Q: What does PET-OMATPES, in a cluster expansion on structures that the potential relaxed and DFT didn't give for orthorhombic LuFeO3 (Pnma, orthorhombic) (pair: Fe Lu)?
A: The proportion of antisites at 1000 K predicted by a cluster expansion of machine learning interatomic potential energies is 0.0 % and the E_ord (MLIP-CE) is 97 meV atom⁻¹.

Task: estimate the PET-MAD, in a cluster expansion on structures that the potential relaxed and DFT didn't result for Be10Al2C5N2 (R3m) (pair: C N).
Answer: proportion of antisites at 1000 K predicted by a cluster expansion of machine learning interatomic potential energies 0.0 % and E_ord (MLIP-CE) 231 meV atom⁻¹

Task: estimate the PET-MAD, in a cluster expansion on structures that the potential relaxed and DFT didn't result for Y2AlSi2 (Immm, orthorhombic) (pair: Al Si).
Answer: proportion of antisites at 1000 K predicted by a cluster expansion of machine learning interatomic potential energies 0.1 % and E_ord (MLIP-CE) 149 meV atom⁻¹